1. high tridymite (SiO2), applied [1-100]–[0001] shear of +1.2%: HSE mean distance to the nearest neighbour 1.601 Å, shortest distance from Si to its first shell of neighbours 1.599 Å, longest distance from Si to its first shell of neighbours 1.603 Å